- hydroxylated (111) surface of MgO with a bridging OH coverage of 13.1 nm⁻², Ti atom (bonded to 4 Cl, and to O of the surface) of intact adsorbed TiCl4, coverage 1.09 per nm²: r2SCAN ΔSCF on r2SCAN+rVV10 geometries (remark: not checked against measurements; a bond of the surface opens; less sure, as electrons probably drifted into a level that the hole pulls down; less sure for a transition metal in a compound) titanium 2p3/2 core-electron binding energy shift (ΔCEBE) from Ti bonded to 4 Cl in gaseous TiCl4 -4.54 eV, final-state term of ΔBE(Ti 2p3/2) vs. gas-phase TiCl4 (reference Ti bonded to 4 Cl) -1.07 eV
- the gas-phase dissociative ionization e⁻ + Bi(vinyl) → Bi⁺ + C2H3 + 2 e⁻: CCSD(T)//ωB97X-D3(BJ) (remark: not checked against measurements; an atom's spin-orbit lowering may be too small) thermodynamic threshold (T = 0 K) 9.33 eV
- wurtzite Ga0.75Sc0.25N with 4.17% La on the cation sublattice, stress-free, one quasi-random Ga34Sc12La2N48 cell: r2SCAN+rVV10 (remark: not checked against measurements) a 3.303 Å, lattice parameter c 5.223 Å
- Pd segregant at the Ti-terminated Cu(111)/TiN(111) coincidence interface, one solute atom per 0.66 nm², matched at 4:3 surface cells, rotated by 30°, TiN strained by -2.4% and -2.4%: DFT (r2SCAN) (remark: not checked against measurements; an idealized interface, with no sites tried inside the TiN; the conductor would break within itself first) surface segregation energy, substitutional solute in bulk Cu to the Cu fracture surface, negative if bound -0.18 eV
- homogeneous gas-phase protolytic reaction between IrCl3 and CH3OH producing Ir(CH3O)Cl2 and HCl: ωB97M-V//ωB97X-D3(BJ) (remark: this method missed its lab check on transition metals' reaction enthalpies; a ground state's spin is unsure; strong spin-orbit coupling is left out) molar reaction enthalpy ΔrH at T = 298 K 16.7 kJ/mol, Gibbs free energy change for the reaction at 100 °C and 1 bar 26.8 kJ/mol, Gibbs free energy change for the reaction at 200 °C and 1 bar 29.9 kJ/mol, Gibbs free energy change for the reaction at 300 °C and 1 bar 33.1 kJ/mol, Gibbs free energy change for the reaction at 400 °C and 1 bar 36.1 kJ/mol
- 3C-silicon carbide, Ru incorporated on the Si sublattice, neutral: PBEsol (partly with r2SCAN force constants) + T-matrix and Boltzmann transport (remark: the same calculation in r2SCAN missed its lab check; may not be converged in the phonon mesh; rough, as it's largely extrapolated to long waves; from a small supercell, whose images affect the defect strongly) κ_lat(300 K) at a defect concentration of 1×10²¹ cm⁻³ 71.2 W/m-K
- O vacancy near the interface of a HfO2 and SiO2 bilayer on Si(110), HfO2 outermost, 0.9 Å into the amorphous HfO2 from interface 2, the first interface of SiO2 with HfO2, at a site bonded to 3 Hf, Fermi level at the VBM of Si, against O2 molecules: DFT (r2SCAN) (remark: one site in one model; not checked against measurements) formation energy, charge state +1 6.20 eV, formation energy, charge state 0 6.64 eV
- amorphous In2O3 (a-In2O3), In atom (bonded to 5 O; to 6 O without the defect; 2.52 Å from the defect) at an O vacancy (charge +2; the missing O was bonded to 3 In; nearest metals In at 2.5 Å, In at 2.7 Å, In at 2.8 Å, In at 2.9 Å and In at 3.6 Å): DFT (r2SCAN) (remark: not checked against measurements; a learned potential made the glass; without the cell's charged background, about 0.2 eV higher per unit of positive charge; with the core hole its sign may differ) initial-state In 1s core-level binding energy shift relative to the In average in the defect-free film 0.49 eV, In 1s BE shift (initial state only, same atom, defective minus pristine) 0.28 eV
- bare InP(110), C atom (bonded to 2 H, O and C) of intact adsorbed EtOH, coverage 0.68 per nm²: PBEsol ΔSCF on r2SCAN+rVV10 geometries (remark: its lab check passed, but had no case like this) C 1s XPS peak position on a binding-energy scale zeroed at the adsorbate-free surface's vacuum level and calibrated with one measured line 291.70 eV
- freestanding (010)-oriented antipolar Pbca HfO2 thin film with a thickness of 6 cation layers, indexed on a 10.0 × 5.2 × 5.0 Å cell, at +1.5% biaxial strain, bare: r2SCAN+rVV10 (remark: the same calculation in HSE06 missed its lab check; the k-mesh can miss a band edge) average bulk-referenced IP of the two surfaces 8.56 eV
- H/Ru(0001) (1 ML, fcc hollow), F atom (bonded to 3 Ru of the surface; accepting an H bond from F) of reacted F2 (split into HF (with H from the slab, with no bond to the surface) and F (on Ru)), coverage 0.99 per nm²: r2SCAN on r2SCAN+rVV10 geometries (remark: other products may be lower) Bader atomic charge q(F) in the electronic ground state -0.69 e, F Bader charge (core-hole state, incl. hole charge) -0.07 e, adsorbate Bader electron gain in the core-hole state (overstates charge transfer) 0.36
- polar orthorhombic HfO2 whose cation sites are 6.25% Al and 3.12% Si, with 1.56% of the O sites vacant to compensate, stress-free, one quasi-random Hf29Al2SiO63 cell: DFT (LDA) (remark: not checked against measurements) mean optical dielectric constant 5.01
- 2×1-reconstructed Si(100) slab with both atoms of every dimer singly H-terminated, surface Si atom (bonded to 3 Si, and to Cl of the adsorbate; level with the adsorbate-free surface's top heavy atom) beside the adsorbed product of the step Si-H* + MoCl5 → Si-Cl* + MoHCl4, coverage 0.85 per nm²: r2SCAN ΔSCF on r2SCAN+rVV10 geometries (remark: the product may have lower forms) Si 2p3/2 XPS peak position on a binding-energy scale zeroed at the adsorbate-free surface's vacuum level and calibrated with one measured line 104.83 eV, Si 2p3/2 binding energy shift relative to the substrate peak 0.98 eV, Si 2p3/2 core-level shift excluding final-state screening, relative to the same line of the substrate 0.75 eV, final-state contribution to the Si 2p3/2 core-level shift relative to the substrate peak 0.23 eV
- α-quartz silica in P3221, Ge incorporated on the Si sublattice, charge -1, spin 1/2, about C1 symmetry, nucleus: Si with 4 O at 1.60 to 1.64 Å, 2.97 Å from the atom with the most spin: r2SCAN on HSE06 geometries (remark: a lower, rearranged state exists; the isotropic part lacks core polarization) isotropic hyperfine interaction with the ²⁹Si nucleus 10.3 MHz, ²⁹Si anisotropic HFCC A_aniso (A∥ = A_iso + 2A_aniso) -0.55 MHz
- bare Cu(111), inhibitor layer of butyl(dimethylamino)dimethylsilane (bound by SiMe2(nBu)(NMe2) → SiC8H20N* + ½ H2), 1.48 nm² cell: r2SCAN+rVV10 (remark: this method missed its lab check on layers' densities and losses) ΔE per molecule added, θ = 0 → 0.7 nm⁻² -0.70 eV, ΔE per molecule added, θ = 0.7 → 1.3 nm⁻² -0.72 eV, ΔE per molecule added, θ = 1.3 → 2 nm⁻² 0.20 eV
- clean TiN(100), reaction Ru(EtCp)(dmpd) → Ru(dmpd)* + EtCp* (Ru(EtCp)(dmpd) = (2,4-dimethylpentadienyl)(ethylcyclopentadienyl)ruthenium) at a full inhibitor layer of 3-hexyne (bound by hexyne → C6H9* + ½ H2; 2.8 per nm²), 1.78 nm² cell, gas at 10 Pa: transition-state theory on r2SCAN+rVV10 (remark: not checked against measurements; a surface atom is drawn up, over an unknown barrier; from a constrained structure, not a true saddle; with estimated vibrations) activation energy for reaction out of the adsorbed state from the Arrhenius equation at 250 °C 4.95 eV, log10 of the frequency factor for reaction of the adsorbed molecule in s⁻¹ at 250 °C 13.9, log10 of the surface reaction rate constant relative to the adsorbed state, k in s⁻¹, T = 250 °C -33.8, log10 of the reaction probability per impingement at T = 250 °C -45.6